Calculated properties

Task: estimate the r2SCAN on r2SCAN+rVV10 geometries result for the reaction Al-O + H2S → Al-SH + H-O of one molecule with one Al-O bond in Al$_{2}$O$_{3}$ with an amorphous structure (bond with the minimum transition-state energy among those sampled) (remark: barely checked against measurements; a learned potential made the glass; probably about 0.2 eV too low, to judge by coupled cluster on molecules; the search is unsure in glasses with a metal; the molecule may have easier ways to react; the attacked bond doesn't fully break; a higher saddle may lie on the way).
Answer: activation barrier (from the molecule's lowest state beside the bond) 0.31 eV